Computed values

According to r2SCAN, μ-Ta₇Fe₆ has a net magnetization of 0.72 μB per atom.

According to PBE, cubic SrZrO₃ has a Poisson's ratio (Voigt–Reuss–Hill average) of 0.250, a polycrystalline longitudinal sound velocity of 7.169 km/s, a speed of sound (shear waves, polycrystal) of 4.138 km/s and a Debye temperature from elastic constants of 560.8 K. As measured, SrZrO3 (Pnma) has a Poisson's ratio of 0.25.

According to optB88-vdW, zincblende TaN (F4̄3m, #216) (remark: without LO-TO splitting) has an ω_max(Γ) of 393 cm^-1.

According to HSE06, CuCl (P4/nmm) has a calculated Eg of 2.18 eV. As measured, CuCl (F-43m) has a band gap of 3.4 eV (direct).

According to PBE, ZnSnO₃ (C2/m, #12) (remark: doubtful: it includes the strain energy of another functional's geometry) has an enthalpy of formation of -1.37 eV/atom.

According to PBE, SiO₂ (C2/c, #15) (+1.5% [001] uniaxial strain) (remark: doubtful) has a directionally averaged hole effective mass (harmonic mean) of 2.071 m_0.

At the LDA level, VPtSe2Te2 (Pm) shows a net magnetization of 0.14 μB per atom.

At the PET-MAD-S 1.6 (machine-learned potential) level, Ga2AlP2As (P3m1) shows a compression modulus of 74 GPa.

According to PBE+D3(BJ), a sheet of HfTe₂ (remark: without LO-TO splitting) has an ω_max(Γ) of 182 cm^-1.

At the HSE06 level, WCl₆ (Im3̄m, #229) (+0.5% isotropic strain within the (001) plane) shows a calculated Eg of 2.59 eV.

At the GFN1-xTB (tight binding) level, Ge3Si (C2/m) shows a softest optical mode frequency at q = 0 (negative if unstable) of 67.36 cm^-1.

At the WC level, PtNi₅Si₃ (Amm2, #38) shows a density of states within about 0.2 eV of the Fermi energy of 0.264 states/eV per atom.